Q: What does PET-OMAD-S (machine-learned potential) give for ZrTi2N3 (#10) (+2.4% uniaxial strain along [010])?
A: The volume is 10.3 Å³/atom.